Calculated properties

* low-density non-crystalline InGaZnO₄ (mass density 4.75 g/cm³), Zn atom (bonded to 4 O; 2.75 Å from the defect) at an O vacancy holding one H (charge -1; as H on metal; the missing O was bonded to 1 In and 2 Ga; nearest metals Ga at 1.6 Å, Ga at 1.8 Å, In at 2.3 Å, Zn at 3.2 Å and Zn at 3.2 Å): LAK on r²SCAN geometries (remark: such values missed their lab check; a learned potential made the glass; metals trap two of the electrons, and in HSE06 such forms are almost never as stable as charge +1) quadrupole coupling C_Q of ⁶⁷Zn 22.5 MHz